Formula & Space group & System & measured & Theory & Remark & Result \\
\hline
Cd$_3$BeS$_4$ & I$\bar{4}$2m, no. 121 & Cd vacancy (VCd), crystallographic site 2a located at 0, 0, 0 & - & r²SCAN with HSE06 band edges & - & emission FWHM at 300 K for electron capture in charge state -1 0.42 eV \\
LaGaOSe$_2$ & Pca2$_1$, no. 29 & (100)-oriented surface, outermost layer a half-occupied layer of O, subsurface Ga, from the bulk band edges & - & r²SCAN & - & electron affinity (EA) 3.80 eV \\
scheelite-type CaMoO4 & I41/a & Cl on O's site & - & r²SCAN with HSE06 band edges & further charges may be stable & no-phonon line energy for hole trapping by the defect in charge state 0 3.23 eV; reorganisation energy λ for hole capture by a centre of charge 0 0.77 eV; mean phonon energy ħω for hole capture at q = 0 81 meV; lower bound on the Huang–Rhys factor S for hole capture in charge state 0 9.5; classical hole capture barrier from the configuration coordinate diagram (initial charge 0) 1.95 eV; PL peak position for radiative hole capture by the 0 charge state 2.46 eV \\
SrCa$_5$O$_6$ & C2/m, no. 12 & Fe atom occupying a Ca lattice site (FeCa), Wyck. 4h, x/a = 0, y/b = 0.17, z/c = 0.5 & - & HSE & - & E(+2/+1) - E$_{VBM}$ 0.37 eV; E$_{CBM}$ - E(+2/+1) 4.82 eV; E(+1/0) - E$_{VBM}$ 2.34 eV; donor ionization energy (+1/0) 2.85 eV; acceptor ionization energy (0/-1) 4.74 eV; E$_{CBM}$ - E(0/-1) 0.46 eV \\
ZnNi$_9$O$_{10}$ & P$\bar{1}$, no. 2 & (101)-oriented surface, outermost layer 2 O (out of Ni$_2$O$_2$), subsurface 2 Ni (out of Ni$_2$O$_2$), Ni$_2$O$_2$ and ZnNiO$_2$ & - & r²SCAN+U & - & E$_{surf}$ 2.27 J m⁻² \\
EuUI$_6$ & C2/c, no. 15 & (110)-oriented surface, outermost layer I, subsurface Eu & - & r²SCAN+rVV10 & - & local moment on the europium atoms nearest the surface 6.79 μB; local moment on the uranium atoms nearest the surface 2.37 μB \\
Ba$_3$AlF$_9$ & Pnma, no. 62 & F self-interstitial (F$_{\mathrm{i}}$) & - & r²SCAN with HSE06 band edges & - & number of unpaired electrons (q = +1) 0.00; number of unpaired electrons (q = 0) 1; number of unpaired electrons (q = -1) 0.00 \\
HgZn$_3$Te$_4$ & Pmn2$_1$, no. 31 & Te antisite on the Hg site (TeHg), under the most favorable growth conditions for the defect & - & r²SCAN+rVV10 with HSE06 band edges & further charges may be stable & E$_{form}$ at the VBM (q = +2) 1.23 eV; E$_{form}$ at the VBM (q = +1) 1.25 eV; E$_{form}$ at the VBM (q = 0) 1.48 eV; E$_{form}$ at the VBM (q = -1) 2.70 eV; E$_{form}$ at the VBM (q = -2) 3.81 eV \\
Sr$_2$Ge$_3$O$_8$ & C2/m, no. 12 & Ge self-interstitial (Ge$_{\mathrm{i}}$) & - & r²SCAN with HSE06 band edges & - & E(+1/0) - E$_{VBM}$ 3.65 eV; donor ionization energy (+1/0) 1.02 eV; E(0/-2) - E$_{VBM}$ 3.94 eV; E$_{CBM}$ - E(0/-2) 0.73 eV \\
Mg$_3$HgSe$_4$ & Pmn2$_1$, no. 31 & vanadium atom occupying a Mg lattice site, Wyckoff site 4b, x = 0.25, y = 0.33, z = 0.5 & - & r²SCAN+rVV10 with HSE06 band edges & - & number of unpaired electrons (q = +2) 1; number of unpaired electrons (q = +1) 2; number of unpaired electrons (q = 0) 3 \\
ScTaRu$_2$ & P4/mmm, no. 123 & (101)-oriented surface, outermost layer a half-occupied layer of Sc, subsurface Ru & - & r²SCAN & - & E$_{surf}$ 2.78 J m⁻² \\
W$_2$Ga$_5$ & P4/mbm, no. 127 & (100)-oriented surface, outermost layer Ga, subsurface Ga and Ga & - & r²SCAN & - & E$_{vac}$ − E$_F$ 5.03 eV \\
Cd3Te2Se & Cc & Te vacancy, site 4a at 0.38 0.25 0.64 & - & DD-RSH-CAM & further charges may be stable & E(+2/0) - E$_{VBM}$ 1.19 eV; E$_{CBM}$ - E(+2/0) 0.69 eV \\
Y$_3$SbO$_7$ & Cmcm, no. 63 & (001)-oriented surface, outermost layer 2 O, subsurface YSb, from the bulk band edges & - & r²SCAN & - & ionisation energy 5.94 eV \\
CuO & P42/mmc & (101) surface, ending in O over 2 Cu, from the bulk band edges & CuO (C2/c): ionisation energy 5.3 eV & r²SCAN & - & ionisation energy 5.47 eV \\
Sc$_2$OCl$_2$ & C2/m, no. 12 & - & - & HSE & - & computed bandgap in the monolayer limit 0.68 eV \\
NiSi$_3$P$_2$ & P1, no. 1 & ($\bar{1}$12)-oriented surface, outermost layer 2 Si, subsurface Si & - & r²SCAN & - & E$_{vac}$ − E$_F$ 4.82 eV \\
BaMg$_2$F$_6$ & P4/mmm, no. 123 & (101)-oriented surface, outermost layer a half-occupied layer of F, subsurface F and MgF & - & r²SCAN & - & out-of-plane displacement of outer fluorine atoms (positive away from the slab centre) -0.15 angstrom \\
carbon & Fd$\bar{3}$m, no. 227 & substitutional Ge impurity neighboring the H interstitial (Ge$_{\mathrm{C}}$–H$_{\mathrm{i}}$) & - & HSE & shallow levels aren't counted & highest charge state in which the defect is stable 1 e; most negative thermodynamically stable charge state -1 e \\
KSb$_2$(PO$_4$)(SO$_4$)$_2$ & P$\bar{1}$, no. 2 & (010)-oriented surface, outermost layer a half-occupied layer of O, subsurface a half-occupied layer of O and OS & - & r²SCAN & - & direction-averaged surface stress (tensile positive) 0.4 N/m \\
CaP$_4$ & P2$_1$/c, no. 14 & (001)-oriented surface, outermost layer Ca, subsurface P, from the bulk band edges & - & HSE & - & ionisation energy 4.16 eV \\
columbite-type MgV2O6 & Pbcn & Mg vacancy, in the growth that favours it most & - & r²SCAN with HSE06 band edges & - & E$_{form}$ at the VBM (q = +4) -0.63 eV; E$_{form}$ at the VBM (q = +3) -0.06 eV; E$_{form}$ at the VBM (q = +2) 0.75 eV; E$_{form}$ at the VBM (q = +1) 2.18 eV; E$_{form}$ at the VBM (q = 0) 3.93 eV; E$_{form}$ at the VBM (q = -2) 5.69 eV \\
Cu$_2$SnSeS$_2$ & Cmc2$_1$, no. 36 & (110)-oriented surface, outermost layer CuS, subsurface CuS and, on the other side, outermost layer SnSe, subsurface CuS & - & r²SCAN & - & surface energy γ̄ (mean of top and bottom surfaces) 0.36 J m⁻²; mean direction-averaged surface stress (tensile positive) 0.4 N/m \\
YSnF$_7$ & P2$_1$/c, no. 14 & Tm atom occupying an Y lattice site (TmY), under the most favorable growth conditions for the defect & - & r²SCAN with HSE06 band edges & further charges may be stable & formation energy for E$_F$ in the middle of the band gap 0.13 eV \\
LaZnPO & P4/nmm & Ni on Zn's site & - & r²SCAN with HSE06 band edges & further charges may be stable & acceptor ionization energy (0/-1) 0.80 eV; E$_{CBM}$ - E(0/-1) 0.63 eV; E(-1/-2) - E$_{VBM}$ 1.21 eV; E$_{CBM}$ - E(-1/-2) 0.22 eV \\
AgZn$_2$AlS$_4$ & I$\bar{4}$2m, no. 121 & (001)-oriented surface, outermost layer a half-occupied layer of Zn, subsurface 2 S, from the bulk band edges & - & HSE & - & electron affinity (EA) 3.27 eV \\
alpha-lithium hexahydroaluminate & - & (21$\bar{3}$4)-oriented surface, outermost layer Li$_2$H$_3$, subsurface Li$_2$Al$_2$H$_6$, from the bulk band edges & - & r²SCAN & - & electron affinity (EA) 1.14 eV \\
bridgmanite (magnesium metasilicate) & Pnma, no. 62 & Al atom occupying a Si lattice site (AlSi), under the most favorable growth conditions for the defect & - & r²SCAN with HSE06 band edges & further charges may be stable & formation energy for E$_F$ in the middle of the band gap -1.73 eV \\
AgCd2AlO4 & I-42m & Co on Al's site & - & HSE & - & E(+1/0) - E$_{VBM}$ 0.44 eV; donor ionization energy (+1/0) 0.92 eV \\
Y2OS2 & P21/c & Zr on Y's site, site 4e at 0.08 0.14 0.32, in the growth that favours it most & - & r²SCAN with HSE06 band edges & further charges may be stable & E$_{form}$ at the VBM (q = +1) -2.08 eV; E$_{form}$ at the VBM (q = 0) 0.69 eV \\
Na3Tm2InSe6 & C2/m & Sn on In's site, in the growth that favours it most & - & r²SCAN+rVV10 with HSE06 band edges & - & formation energy for E$_F$ in the middle of the band gap 0.11 eV \\
6H-zinc(II) selenide & - & (10$\bar{1}$0)-oriented surface, outermost layer ZnSe, subsurface ZnSe & ZnSe (F-43m): work function 4.84 eV & r²SCAN & - & E$_{vac}$ − E$_F$ 4.16 eV \\